compound	symmetry	method	average electron effective mass [mₑ]
anti-Ruddlesden-Popper Sr4Sb2O	I4/mmm	PBEsol+SOC	0.19